atomic oxygen on the Os monolayer supported on Au(111) at a strain of -3% | r2SCAN (VASP, free layers: 2, k points: 12, layers: 4) | O adsorption energy at 1/4 ML -3.61 eV
atomic oxygen on the Rh monolayer supported on Au(111) at a strain of +1% | HSE06 (VASP) | O adsorption energy at 1/4 ML -3.43 eV | O adsorption energy from 1/4 to 1/2 ML -2.59 eV | change in work function at 1/4 ML -0.03 eV
O/Cu(111) at +5% strain | RPA (VASP, free layers: 2, k points: 16, layers: 4) | O adsorption energy at 1/4 ML -1.86 eV
atomic oxygen on the Ir monolayer supported on Pd(111) at a strain of +0.5% | HSE06 (our DFT code, free layers: 2, k points: 12, layers: 4, spin orbit: False) | O adsorption energy at 1/4 ML -2.61 eV | change in work function at 1/4 ML 0.26 eV
O/Pd(111) at +5% strain | the mean of r2SCAN and BEEF-vdW | O adsorption energy at 1/4 ML -1.51 eV | change in work function at 1/4 ML 0.57 eV | energy of swapping the top two layers under oxygen 0.00 eV/atom
O on 2 ML Pd/Pt(111) | the mean of r2SCAN and BEEF-vdW | O adsorption energy at 1/4 ML -1.32 eV | O adsorption energy from 1/4 to 1/2 ML -0.66 eV | O adsorption energy from 1/2 to 1 ML 0.6 eV | change in work function at 1/4 ML 0.50 eV | upright O vibration at 1/4 ML 439 cm⁻¹ | energy of swapping the top two layers under oxygen 0.00 eV/atom
O/Re(0001) at -1% strain | r2SCAN (VASP, free layers: 3, k points: 12, layers: 6, spin orbit: False) | O adsorption energy at 1/4 ML -3.73 eV | upright O vibration at 1/4 ML 562 cm⁻¹
oxygen on Al(111) at +7.5% strain | r2SCAN (VASP, four layers) | O adsorption energy at 1/4 ML -4.66 eV | O adsorption energy from 1/4 to 1/2 ML -5.17 eV
oxygen on a +2.5% strained silver (111) surface with a layer of gold just beneath the top atomic layer | r2SCAN (our DFT code, four layers) | O adsorption energy at 1/4 ML -0.70 eV
O/Ag(111) at +0.5% strain | BEEF-vdW (VASP, free layers: 2, k points: 12, layers: 4) | O adsorption energy at 1/4 ML -0.27 eV | change in work function at 1/4 ML 1.24 eV
atomic oxygen on the Cu monolayer supported on Ni(111) at a strain of +2.5% | the mean of r2SCAN and BEEF-vdW | O adsorption energy at 1/4 ML -1.58 eV | O adsorption energy from 1/4 to 1/2 ML -0.23 eV | energy of swapping the top two layers under oxygen -0.40 eV/atom
O adsorbed on the Fe/Co/Fe(110) sandwich structure | the mean of r2SCAN and BEEF-vdW | O adsorption energy at 1/4 ML -3.31 eV | change in work function at 1/4 ML 0.41 eV | energy of swapping the top two layers under oxygen 0.24 eV/atom